The O_i–Si_La pair in hexagonal La2O3 (charge +2, spin 1/2, about Cs symmetry, nucleus: La with 8 O at 2.31 to 3.20 Å, 2.59 Å from the atom with the most spin, mean of 2 alike) was studied in DD-PBE0 on HSE06 geometries, where its net spin within the atom's Voronoi cell equals -0.001 electrons.
MoP (space group P-6m2, No. 187) (structure type WC, shear plane (0001), shear direction [1-100], other σ_ij = 0) was studied in r2SCAN, where its lowest phonon frequency on a small supercell's q-grid at shear strain γ = 17.5% (zone-center acoustic modes omitted, negative for an unstable mode) equals 2.25 THz.
Al(CH3)3 adsorbed on the Al-terminated Al3Ta(110) surface pre-covered by 17.9 Ta nm⁻² (in-plane cell area 1.4 nm²) was studied in rev-vdW-DF2 (remark: this method missed its lab check on clean surfaces; an adsorbed state may be short-lived; it may split as it lands), where its adsorption energy E_ads (negative = bound) equals -3.08 eV.
Within PBEsol on r²SCAN geometries, a Re_Ir center in IrO2 (space group P42/mnm, No. 136) (remark: not checked against measurements) is found to have a Re impurity formation energy, referenced to bulk Re and bulk Ir of -1.62 eV.